Simulation summary

Nb8 Ta3 (space group C2/m), Hf substitutional on Ta (site 1 of 2), dopant: Hf, 16.7% / r²SCAN / lattice parameter a 13.65 Å / b-axis lattice constant 4.704 Å / lattice constant c 7.189 Å / ⟨d⟩ from the doped site to its 8 NNs 2.923 Å / ΔV/V (per-atom volumes) 0.899 %
Ba1 N2 Ti1 (space group P4/nmm) / r²SCAN / lattice parameter a 3.985 Å / lattice constant c 8.041 Å
thortveitite-type Y2Si2O7, Ba substitutional on Y, 1 in every 6 substituted / r²SCAN / lattice parameter a 6.975 Å / b-axis lattice constant 9.206 Å / lattice constant c 4.721 Å / ⟨d⟩ from the doped site to its 6 NNs 2.685 Å / ΔV/V (per-atom volumes) 3.741 %
monoclinic GaTe (space group C2/m), Hg substitutional on Ga (site 1 of 3), dopant: Hg, 16.7% / r²SCAN+D3(BJ) / lattice parameter a 17.57 Å / b-axis lattice constant 4.098 Å / lattice constant c 10.64 Å / ⟨d⟩ from the doped site to its 4 NNs 2.801 Å / ΔV/V (per-atom volumes) 0.832 %
Co1 Hf3 Rh2 (space group P4/mmm) / GGA-PBEsol / lattice parameter a 3.134 Å / lattice constant c 9.926 Å
2H-NbSe2 (space group P6_3/mmc), Bi substitutional on Se, 1 in every 36 substituted / r²SCAN+D3(BJ) / lattice parameter a 3.448 Å / lattice constant c 13.03 Å / ⟨d⟩ from the doped site to its 3 NNs 3.094 Å / ΔV/V (per-atom volumes) 0.044 %
Mg3 Pt1 Ru2 Sn3 (space group P-62m) / r²SCAN / lattice parameter a 7.471 Å / lattice constant c 3.299 Å / crystal density 8.604 g/cm³ / mean nearest-neighbour (NN) spacing 2.728 Å / min. internuclear distance 2.630 Å
ordered Ga0.2Al0.8As0.8Sb0.2 (space group Cm) / HSE / lattice parameter a 7.069 Å / b-axis lattice constant 4.082 Å / lattice constant c 16.86 Å / crystal density 4.129 g/cm³ / mean nearest-neighbour (NN) spacing 2.475 Å / mean Ga–neighbor distance (4 nearest neighbors) 2.483 Å
At4 Au2 Zn1 (space group P-42m), Cd substitutional on Zn, 1 in every 4 substituted / r²SCAN / lattice parameter a 6.605 Å / lattice constant c 6.181 Å / ⟨d⟩ from the doped site to its 4 NNs 2.916 Å / ΔV/V (per-atom volumes) 1.093 %
Pb2HgS2I2 (space group C2/m) / HSE / lattice parameter a 14.12 Å / b-axis lattice constant 4.468 Å / lattice constant c 9.514 Å / crystal density 6.482 g/cm³ / mean nearest-neighbour (NN) spacing 2.751 Å / interaxial angle β in the conventional cell 127.2 deg
Au6 La5 Sr1 (space group C2/m), Ag substitutional on Au (next to 6 Au, 6 La and 2 Sr), 1 in every 18 substituted / r²SCAN / lattice parameter a 5.352 Å / b-axis lattice constant 16.08 Å / lattice constant c 7.531 Å / ⟨d⟩ from the doped site to its 14 NNs 3.492 Å / ΔV/V (per-atom volumes) 0.158 %
Al2 O5 Ti1 (space group Cmc2_1), Zn substitutional on Al (site 1 of 2), 1 in every 12 substituted / r²SCAN / lattice parameter a 3.631 Å / b-axis lattice constant 9.517 Å / lattice constant c 9.529 Å / ⟨d⟩ from the doped site to its 6 NNs 2.047 Å / ΔV/V (per-atom volumes) 0.976 %